DFT results

We ran PBE+rVV10L on a 2D sheet of Ti3SnS8 [P-3m1] (2 layers thick) (remark: doubtful) and found that its density of states within about 0.2 eV of the Fermi level is 0.075 states/eV per atom.
We ran PBEsol on the (11-20) surface of Ge3C [P-6m2] (9.0 Å film) and found that its density of states within about 0.2 eV of the Fermi level is 0.140 states/eV per atom.
We ran PBE on the (11-20) surface of PtPd2Bi3 [R-3c] (7.4 Å film) (remark: doubtful) and found that its density of states within about 0.2 eV of the Fermi level is 0.711 states/eV per atom.
When a (010)-oriented WMoSi4 surface [Cmmm] (15.8 Å thick film) is calculated with WC, the density of states within about 0.2 eV of the Fermi level is 0.329 states/eV per atom.
When the (100) surface of Ru3Pt [Imm2] (5.4 Å film) is calculated with PBEsol, the density of states within about 0.2 eV of the Fermi level is 1.531 states/eV per atom.
When a (110)-oriented B2 NiAl surface (12.1 Å thick film) is calculated with PBEsol, the density of states within about 0.2 eV of the Fermi level is 0.470 states/eV per atom.
When a (001)-oriented Au2AgSn surface [Cmcm] (9.8 Å thick film) is calculated with optB88-vdW (remark: doubtful), the density of states within about 0.2 eV of the Fermi level is 0.343 states/eV per atom.
When a 2D sheet of CrSbS3 [P3m1] (3 layers thick) is calculated with LDA, the density of states within about 0.2 eV of the Fermi level is 0.474 states/eV per atom, the spin polarisation near the Fermi level is 78.56 % and the largest spin moment on one atom is 2.648 μB.